Calculated properties

Formula, System, Functional, Result
encounter complex for gas-phase conversion of WF6 and AlH(CH3)2 into WHF5 and Al(CH3)2F by ligand exchange, in the singlet electronic state, ωB97X-D3(BJ), Al-F distance (bond that the reaction forms) 2.23 Å; Al-F Mayer bond order (bond that the reaction forms) 0.14
metathesis reaction AlF3 + Al(CH3)2Cl → AlClF2 + Al(CH3)2F in the gas phase, -, ωB97X-D3(BJ), Al-F distance (reacting bond in the first reactant) 1.64 Å; Al-F Mayer bond order (reacting bond in the first reactant) 1.15; Hirshfeld charge on the Al in the first reactant 0.86 e; Al-Cl distance (reacting bond in the second reactant) 2.11 Å; Al-Cl Mayer bond order (reacting bond in the second reactant) 1.14; Hirshfeld charge on the Al in the second reactant 0.58 e
gaseous AlH2F, -, PBE0-D3(BJ), Al-F distance (centre to ligand) 1.65 Å; Al-H distance (centre to ligand) 1.574 Å; intrinsic atomic orbital charge on the central Al 1.11 e; Bader charge on the central Al 2.33 e
transition state of the gas-phase ligand exchange WF6 + Al(N(CH3)2)3 → W(N(CH3)2)F5 + Al(N(CH3)2)2F, "singlet channel, step 1 out of 2", ωB97X-D3(BJ), Al-F distance (bond that the reaction forms) 2.18 Å; Al-F Mayer bond order (bond that the reaction forms) 0.21